r2SCAN meta-GGA gives Ag$_3$In (space group #139) an interband ε$_2$ at 0.5 eV of 77, an interband ε$_2$ at 0.75 eV of 27, an interband ε$_2$ at 1 eV of 15, an interband ε$_2$ at 1.25 eV of 14, an interband ε$_2$ at 1.5 eV of 9.9 and an interband ε$_2$ at 2 eV of 8.4. r2SCAN meta-GGA gives Sr$_2$PdPt (space group #11) an interband ε$_2$ at 0.5 eV of 33, an interband ε$_2$ at 0.75 eV of 27, an interband ε$_2$ at 1 eV of 23, an interband ε$_2$ at 1.25 eV of 22, an interband ε$_2$ at 1.5 eV of 16 and an interband ε$_2$ at 2 eV of 12. r2SCAN meta-GGA predicts that CaY$_2$Zn$_6$ (space group #191) has an interband ε$_2$ at 3 eV of 5.7 and an interband ε$_2$ at 5 eV of 8.2. r2SCAN meta-GGA gives FeNi$_5$Cu$_2$ (space group #139) an interband ε$_2$ at 0.5 eV of 47, an interband ε$_2$ at 0.75 eV of 51, an interband ε$_2$ at 1 eV of 47, an interband ε$_2$ at 1.25 eV of 35, an interband ε$_2$ at 1.5 eV of 34 and an interband ε$_2$ at 2 eV of 24. r2SCAN meta-GGA gives ZnGa$_8$Al$_6$ (space group #147) an interband ε$_2$ at 0.5 eV of 274, an interband ε$_2$ at 0.75 eV of 122, an interband ε$_2$ at 1 eV of 71, an interband ε$_2$ at 1.25 eV of 47, an interband ε$_2$ at 1.5 eV of 38 and an interband ε$_2$ at 2 eV of 28. r2SCAN meta-GGA predicts that Y2RuPd (space group Fm-3m) has an interband ε$_2$ at 0.5 eV of 69, an interband ε$_2$ at 0.75 eV of 47, an interband ε$_2$ at 1 eV of 38, an interband ε$_2$ at 1.25 eV of 31, an interband ε$_2$ at 1.5 eV of 21 and an interband ε$_2$ at 2 eV of 12. r2SCAN meta-GGA gives CaAu$_2$Ga$_2$ (space group #139) an interband ε$_2$ at 3 eV of 4.8 and an interband ε$_2$ at 5 eV of 5.8. r2SCAN meta-GGA gives Zr (space group Ibam) an interband ε$_2$ at 3 eV of 18 and an interband ε$_2$ at 5 eV of 6.7. r2SCAN meta-GGA gives SrCa2MgAg4 (space group R-3m) an interband ε$_2$ at 3 eV of 2.7 and an interband ε$_2$ at 5 eV of 3.2. r2SCAN+U gives SrCoO3 (space group R-3m) an interband ε$_2$ at 3 eV of 3.0 and an interband ε$_2$ at 5 eV of 1.8. r2SCAN meta-GGA predicts that Y$_2$TiIr$_4$Si$_3$ (space group #115) has an interband ε$_2$ at 3 eV of 16 and an interband ε$_2$ at 5 eV of 10. r2SCAN meta-GGA gives ScMgIn (space group #194) an interband ε$_2$ at 3 eV of 17 and an interband ε$_2$ at 5 eV of 6.6. r2SCAN meta-GGA gives Ba$_4$Nb$_{14}$O$_{23}$ (space group #65) an interband ε$_2$ at 3 eV of 6.9 and an interband ε$_2$ at 5 eV of 7.1. r2SCAN meta-GGA gives VNiB (space group #63) an interband ε$_2$ at 0.5 eV of 59, an interband ε$_2$ at 0.75 eV of 54, an interband ε$_2$ at 1 eV of 48, an interband ε$_2$ at 1.25 eV of 46, an interband ε$_2$ at 1.5 eV of 39 and an interband ε$_2$ at 2 eV of 25. r2SCAN meta-GGA predicts that HfCoZn (space group #63) has an interband ε$_2$ at 0.5 eV of 41, an interband ε$_2$ at 0.75 eV of 28, an interband ε$_2$ at 1 eV of 27, an interband ε$_2$ at 1.25 eV of 23, an interband ε$_2$ at 1.5 eV of 21 and an interband ε$_2$ at 2 eV of 23. r2SCAN meta-GGA predicts that Sc$_6$Pt$_5$In (space group #65) has an interband ε$_2$ at 0.5 eV of 77, an interband ε$_2$ at 0.75 eV of 42, an interband ε$_2$ at 1 eV of 22, an interband ε$_2$ at 1.25 eV of 14, an interband ε$_2$ at 1.5 eV of 10 and an interband ε$_2$ at 2 eV of 7.2. r2SCAN meta-GGA gives parkerite-type Rh$_3$Bi$_2$S$_2$ an interband ε$_2$ at 3 eV of 15 and an interband ε$_2$ at 5 eV of 7.2. r2SCAN meta-GGA predicts that Ca$_2$Pd$_3$GaGe$_4$ (space group #115) has an interband ε$_2$ at 3 eV of 10 and an interband ε$_2$ at 5 eV of 7.1. r2SCAN meta-GGA gives Ca2AgGa3Al4 (space group P-4m2) an interband ε$_2$ at 3 eV of 23 and an interband ε$_2$ at 5 eV of 5.7. r2SCAN meta-GGA gives TaMnPt$_2$ (space group #123) an interband ε$_2$ at 0.5 eV of 16, an interband ε$_2$ at 0.75 eV of 17, an interband ε$_2$ at 1 eV of 19, an interband ε$_2$ at 1.25 eV of 24, an interband ε$_2$ at 1.5 eV of 35 and an interband ε$_2$ at 2 eV of 31. r2SCAN meta-GGA predicts that ZrBi (space group #63) has an interband ε$_2$ at 0.5 eV of 35, an interband ε$_2$ at 0.75 eV of 29, an interband ε$_2$ at 1 eV of 24, an interband ε$_2$ at 1.25 eV of 25, an interband ε$_2$ at 1.5 eV of 28 and an interband ε$_2$ at 2 eV of 22. r2SCAN meta-GGA predicts that SrGaSn$_3$ (space group #12) has an interband ε$_2$ at 0.5 eV of 88, an interband ε$_2$ at 0.75 eV of 66, an interband ε$_2$ at 1 eV of 42, an interband ε$_2$ at 1.25 eV of 35, an interband ε$_2$ at 1.5 eV of 27 and an interband ε$_2$ at 2 eV of 22. r2SCAN meta-GGA predicts that silver subfluoride (Ag2F) (space group P-3m1) has an interband ε$_2$ at 3 eV of 4.9 and an interband ε$_2$ at 5 eV of 3.1. r2SCAN meta-GGA predicts that V$_3$WFe$_2$ (space group #123) has an interband ε$_2$ at 3 eV of 22 and an interband ε$_2$ at 5 eV of 12.